First-principles data

At the vdW-DF2 level, the (11-20) surface of ordered YTe0.5S0.5 (P6_3/mmc, hexagonal) (6.0 Å film) shows an electron work function of 3.54 eV.

At the r2SCAN level, a thin (110)-oriented layer of In2Te (about 12 Å thick, with Tl for the outermost In) shows an electron work function of 4.16 eV.

At the r2SCAN level, the (100) surface of ScCoBN (P4/nmm, tetragonal) (9.9 Å film) shows an electron work function of 4.06 eV.

At the r2SCAN level, the (010) surface of Pd6AuSb2 (C2/m, monoclinic) (4.1 Å film) shows an electron work function of 4.79 eV.

At the r2SCAN level, the (110) surface of VWMoRu (F-43m) (10.8 Å film) shows an electron work function of 4.82 eV.

According to SOGGA, a (100) film of Zr4N5 (about 11 Å thick) has an electron work function of 2.45 eV.

According to PBEsol, the (11-20) surface of Nb4V2Mo3 (P-3m1, trigonal) (4.5 Å film) has an electron work function of 4.52 eV.

At the BEEF-vdW level, the (100) surface of TaNb2Ru5 (Pbam, orthorhombic) (13.5 Å film) shows an electron work function of 4.37 eV.